Calculated properties

According to HSE06, substitutional W on the Si site (WSi) in zinc blende Si0.5Ge0.5 (chemically ordered alloy, most stable configuration at every charge state) (remark: the same atoms are lower as another defect; the spin is unsure; a charge isn't stable at this strain; not checked against measurements) has a (0/-1) transition level above the valence band maximum under -2% biaxial (001) in-plane strain, for the lowest-energy orientation of 0.891 eV and a (0/-1) transition level above the valence band maximum under +2% biaxial (001) in-plane strain, for the lowest-energy orientation of 0.842 eV.
At the HSE06 level, Mg on a lattice site complexed with interstitial H (Mg_C–H_i) in cubic diamond (carbon) (ground-state configuration in each charge state) (remark: the spin is unsure; it may have changed its form) shows a (+1/0) transition level above the valence band maximum under -2% biaxial (001) in-plane strain, for the lowest-energy orientation of 0.885 eV.
According to HSE06, substitutional Be on the Ga site complexed with a Sb vacancy defect (BeGa–VSb) in gallium(III) antimonide (ground-state configuration in each charge state) (remark: a charge isn't stable at this strain; not checked against measurements) has a (+2/0) transition level above the valence band maximum under -2% biaxial (001) in-plane strain, for the lowest-energy orientation of -0.207 eV and a CTL (+2/0) from the valence band edge at -1% strain, [110] uniaxial loading, most favourable orientation of -0.037 eV.